Calculated properties

Compound; Symmetry; Case; Theory; Remark; Result
w-ZnO with 2.08% Ge and 2.08% compensating vacancies on the cation sublattice; -; stress-free, one quasi-random Zn46GeO48 cell; r2SCAN+rVV10; -; "effective coordination number (ECN) of Zn 4.0; mean interatomic distance from Zn to its bonded neighbors 1.964 angstrom; effective coordination number (ECN) of Ge 4.0; mean interatomic distance from Ge to its bonded neighbors 1.774 angstrom; effective coordination number (ECN) of O 3.9; mean interatomic distance from O to its bonded neighbors 1.957 angstrom"
AlN; -; B_Al-Sc_Al pair, charge +1, Cs symmetry, local vibrational mode: the 2nd highest of 2; PBEsol at r2SCAN's lattice; -; harm. freq. 969 cm⁻¹
a shorted capacitor of polar (Pca21) HfO2 (001) between W(110) electrodes; -; 8 cation planes thick, bcc W strained to fit the film, abrupt single-domain model, polarization counted from cubic fluorite; TASK on r2SCAN+rVV10 geometries; not checked against measurements; E_z in the film (+z along the out-of-plane polarization) 2.9 MV/cm
WSi2; I4/mmm; free-standing 3.12 nm thick (001) film, 24 atomic layers, both faces Si-terminated and cut 1.29 Å above the next W layer, 300 K, current along [010]; RPBE on rescaled r2SCAN geometries; not checked against measurements; "ballistic conductance per width G/W at -0.2 eV relative to the Fermi level 11.9 G₀/nm; ballistic conductance per width G/W at -0.1 eV relative to the Fermi level 9.88 G₀/nm; ballistic conductance per width G/W at +0.1 eV relative to the Fermi level 9.08 G₀/nm; ballistic conductance per width G/W at +0.2 eV relative to the Fermi level 10.8 G₀/nm"